Calculated properties

AlTi2C MAX phase
functional: r²SCAN
plasma frequency: 4.0 eV
square root of the mean-square Fermi velocity: 0.52 ×10⁶ m/s
total DOS at the Fermi level (both spins): 0.30 per eV per atom
electron–phonon mass-enhancement parameter λ: 0.16
transport electron-phonon coupling constant: 0.18
energy below which phonons contribute 50% of the transport coupling constant λ_tr: 34 meV

ZrPbTl2S4 (space group C2/c), absolute temperature 300 K
functional: r2SCAN+rVV10
κ_L along a in a single 100 nm grain: 0.64 W m-1 K-1
lattice thermal conductivity along the b axis within a single 100 nm grain: 0.84 W m-1 K-1
c-axis κ_ph within one 100 nm crystallite: 0.80 W m-1 K-1